Computed values

Within r²SCAN+U fit to orders, Monte Carlo, tetragonal CsFe2F7 (P4/mbm) (transition: Néel) is found to have a T_N from exchange constants fitted to spin-configuration energies of 275 K.